Simulation summary

formula  system  functional  remark  lost infrared intensity, normalised to one cell and quoted for a single line of matching height [km/mol]
amorphous InGaZnO4 with 6.9 OH per nm²  loss peak (mostly the O-H stretch of OH bonded to Ga) in the infrared difference spectrum (after less before, reacting groups only, field normal to the surface, 20 cm-1 line width) of the step O-H* + O-ZnEt* → (O)2Zn* + C2H6 (earlier: ZnEt2 binds at O-H and loses Et as C2H6), 1.2 nm² cell  r²SCAN+rVV10  not checked against measurements; one small patch, and a learned potential made the glass; the product may have lower forms  5.2
α-cristobalite SiO₂(101) with a single-silanol density of 4.9 nm⁻²  loss peak (mostly the O-H stretch of hydrogen-bonded OH bonded to Hf) in the infrared difference spectrum (after less before, reacting groups only, field normal to the surface, 20 cm-1 line width) of the step O-Hf(C5H5)(OH)2* + H2O → O-Hf(OH)3* + CpH (earlier: HfCp(NMe2)3 binds at O-H and loses NMe2 as HNMe2, then H2O replaces the grafted group's NMe2 with OH, releasing HNMe2 (twice)), 1.6 nm² cell  r²SCAN+rVV10  not checked against measurements; the product may have lower forms  85